Calculated properties

Compound & Space group & System & Method & Result \\
\hline
tetradymite-type Bi2Se2Te & - & substitutional arsenic on the bismuth site, 1 out of 14 & rVV10 & substitution energy 0.75 eV \\
Ni5Pd2Pt2(001) surface & C2/m & t_film = 11.0 Å & HSE & density of states within about 0.2 eV of the Fermi energy 0.285 states/eV per atom; spin polarization near E_F -20.75 %; maximum site-projected spin moment 1.383 Bohr magnetons \\